formula	case	method	remark	NQCC C_Q for ²H [MHz]	EFG asymmetry parameter η
amorphous oxide of In and Ga in the atomic ratio 3:1	H atom (neighbours In at 1.97 Å (which has 4 O), In at 2.01 Å (5 O), In at 2.40 Å (5 O); nearest O at 2.60 and 2.66 Å) at an O vacancy holding one H (charge -1; as H on metal; the missing O was bonded to 4 In; nearest metals In at 2.0 Å, In at 2.3 Å, In at 2.3 Å, In at 2.3 Å and In at 3.6 Å)	HSE06 on r2SCAN geometries	such values missed their lab check, which had only other elements; a learned potential made the glass; it may ionize in a larger cell; metals trap two of the electrons, and in HSE06 such forms are almost never as stable as charge +1	0.026	0.65
amorphous oxide of In and Zn in the atomic ratio 5:1	H atom (neighbours In at 1.85 Å (which has 3 O); nearest O at 2.65 and 2.69 Å) at an O vacancy holding two H (charge 0; as two H on metals; the missing O was bonded to 3 In; nearest metals In at 1.8 Å, In at 2.3 Å, In at 2.4 Å, In at 3.1 Å and In at 3.3 Å)	r²SCAN	such values missed their lab check, which had only other elements; a learned potential made the glass	0.038	0.28